Simulation summary

According to optB88-vdW//rev-vdW-DF2, RuF5 adsorbed on the Al-terminated RuAl(100) surface pre-covered by 11.2 F nm⁻² (surface cell area 1.07 nm²) (remark: the same calculation in rev-vdW-DF2 missed its lab check on clean surfaces; the surface itself rearranges; the layer rearranges into a higher form than its reference, and a lower one may exist) has an adsorption energy E_ads (negative = bound) of -5.51 eV.
At the vdW-DF2 level, SiH3(NiPr2) on unpassivated, bare Cu(100) (adsorbed without dissociation, 0.99/nm²) (remark: the same calculation in r2SCAN+rVV10 missed its lab check; at best metastable, as a reacted form is lower in r2SCAN+rVV10) shows an adsorption energy (negative if bound) of -0.59 eV.
At the rev-vdW-DF2//r2SCAN+rVV10 level, ZrCl4 adsorbed on bare diamond(100), with symmetric dimers (2×1) (coverage 0.99 per nm², intact) (remark: the same calculation in r2SCAN+rVV10 missed its lab check; partly dissociated, with a bond stretched by over 18%) shows an adsorption energy (negative if bound) of -1.41 eV.
At the rev-vdW-DF2//r2SCAN+rVV10 level, EtOH adsorbed on AlN(0001), with OH on three in four of the top Al atoms and H2O on the rest (adsorbed without dissociation, 1.00/nm²) (remark: not checked against measurements; the slab has an unscreened polarization field; the surface is metastable, as it has a lower form) shows an adsorption energy (negative if bound) of -0.77 eV.
At the rev-vdW-DF2 level, Al(C2H5)2(acac) adsorbed on Al/Cu-terminated θ-CuAl2(101) (acac: acetylacetonate) (remark: this method missed its lab check) shows an adsorption energy E_ads (negative = bound) of -1.23 eV and a formation energy ΔE_f with respect to solid aluminum and gaseous CH4, H2O and H2 of 5.00 eV.
At the rev-vdW-DF2 level, MoCl5 on Cl/Mo(321) at an Cl precoverage of 7.2 atoms/nm² (surface cell area 1.11 nm²) (remark: this method missed its lab check on clean surfaces; the layer rearranges into a higher form than its reference, and a lower one may exist) shows an adsorption energy E_ads (negative = bound) of -2.94 eV.
At the rev-vdW-DF2//r2SCAN+rVV10 level, SrO-terminated tetragonal SrTiO3(001), hydroxylated with 3.3 two-Sr-bridging OH and 3.3 lattice OH per nm², with O2 adsorbed (adsorbed without dissociation, 0.83/nm²) (remark: not checked against measurements; the real surface's reconstruction is left out; the surface is metastable, as it has a lower form) shows an adsorption energy (negative if bound) of -0.16 eV.
At the rev-vdW-DF2//r2SCAN+rVV10 level, MoCl5 on an aminated monoclinic HfO2(001) slab with 3.8 bridging NH2 and 3.8 bridging OH per nm² (adsorbed without dissociation, 0.95/nm²) (remark: not checked against measurements; partly dissociated, with a bond stretched by over 18%; the surface is metastable, as it has a lower form) shows an adsorption energy (negative if bound) of -1.55 eV.